{"compound": "Au4Ag2ZnCd", "space_group": "I4/mmm", "system": "+3% uniaxial strain along [110], other dimensions held", "method": "r2SCAN", "remark": "without LO-TO splitting", "top optical phonon [cm⁻¹]": 146}
{"compound": "cubic Y3CuN", "space_group": "Pm-3m", "method": "HSE06", "remark": "without LO-TO splitting", "top optical phonon [cm⁻¹]": 359}
{"compound": "rhombohedral TlLuTe2", "space_group": "R-3m", "method": "PBEsol", "remark": "without LO-TO splitting", "top optical phonon [cm⁻¹]": 139}
{"compound": "1T-zirconium(IV) telluride", "system": "+3% [11-20] uniaxial strain", "method": "HSE06+D3(BJ)", "remark": "without LO-TO splitting", "top optical phonon [cm⁻¹]": 237}
{"compound": "tetragonal CdRh5", "space_group": "P4/mmm", "system": "+2.4% [110] uniaxial strain, lateral dimensions fixed", "method": "PET-OMAD-S (machine-learned potential)", "remark": "without LO-TO splitting", "top optical phonon [cm⁻¹]": 226}
{"compound": "tetragonal CuKCs4O2Te", "space_group": "P4/mmm", "method": "r2SCAN", "remark": "without LO-TO splitting", "top optical phonon [cm⁻¹]": 605}
{"compound": "tetragonal CuMgCa", "space_group": "I4mm", "method": "PBEsol", "remark": "without LO-TO splitting", "top optical phonon [cm⁻¹]": 241}
{"compound": "tetragonal SrLiAs", "space_group": "P4/nmm", "method": "PET-MAD-S 1.6 (machine-learned potential)", "remark": "without LO-TO splitting", "top optical phonon [cm⁻¹]": 381}
{"compound": "L12 MgPt3", "method": "HISS+SOC", "remark": "without LO-TO splitting", "top optical phonon [cm⁻¹]": 286}
{"compound": "Ga2AlB3N2As4", "space_group": "Cm", "method": "PBEsol", "remark": "without LO-TO splitting", "top optical phonon [cm⁻¹]": 920}
{"compound": "A15 Ta3Au", "space_group": "Pm-3n", "system": "+1% uniaxial strain along [001]", "method": "PBEsol", "remark": "without LO-TO splitting", "top optical phonon [cm⁻¹]": 208}
{"compound": "Al4GaNAs4", "space_group": "I-4", "method": "PET-OMAD-S (machine-learned potential)", "remark": "without LO-TO splitting", "top optical phonon [cm⁻¹]": 566}